Simulation summary

Calculations on the (11-20) surface of YHf2N3 (P-3m1) (4.9 Å film) with r²SCAN yield a mean distance to the closest neighbouring atom of 2.208 Å, a geometric slab thickness excluding atomic radii of 3.719 Å and a smallest interatomic separation of 2.123 Å.
With HSE06, we obtain for a neutral Mg-on-Y antisite (MgY) (site 1 of 2) in Y₈MgS₄ (C2/m) (26 atoms per supercell) a mean density of states in a window of roughly ±0.4 eV centred on EF of 0.545 states/eV per atom.
With PBEsol, we obtain for Cl replacing F (ClF) in AgScRb₂F₆ (I4/mmm) (1 in every 18 substituted) a computed largest energy gap near the Fermi level of 2.793 eV and a computed energy gap between occupied and unoccupied states of 2.793 eV.
With MVS, we obtain for a sheet of NbS2Br2 (C2/m) (2 layers) a computed direct band gap of 1.865 eV.
With PBEsol, we obtain for the neutral Hf vacancy (VHf) (site 2 of 3) in Hf₂Se₃ (P3̄1c) (supercell size: 40 atoms, chemical potential limit: Hf-rich) a formation enthalpy of 0.91 eV.
Calculations on Sc₆N₅ (C2/m) with SevenNet-l3i5 (machine-learned potential) yield a bulk modulus B of 162 GPa.
Calculations on NbY₃O₇ (C222₁) with r²SCAN yield a density of 5.351 g/cm³, a mean distance to the closest neighbouring atom of 2.093 Å, an a-axis length of 7.513 Å, a b-axis lattice constant of 10.49 Å, a unit-cell parameter c of 7.429 Å and a mean interatomic distance between niobium and its 6 nearest neighbouring atoms of 1.981 Å.
Calculations on the neutral Sb vacancy (VSb) (site 1 of 3) in In₄AsSb₃ (Pm) (32-atom supercell, elemental reference states) with r²SCAN+rVV10 yield a formation enthalpy of 2.53 eV.